Simulation summary

Calculations on Ga6SbPS4 in #12 with PET-MAD-S 1.6 (machine-learned potential) yield a ΔHf of -0.35 eV per atom.